Simulation summary

Compound, Symmetry, Method, Mean bond length between the Mn site and its 5 nearest neighbours [Å]
Mn2V2O7, C2/c, r2SCAN, 2.065